Simulation summary

Calculations on PdSeS (Pca2_1) with r²SCAN+rVV10 yield a unit cell dimension a of 7.679 angstrom, a b-axis length of 5.730 angstrom and a lattice parameter c of 5.623 angstrom.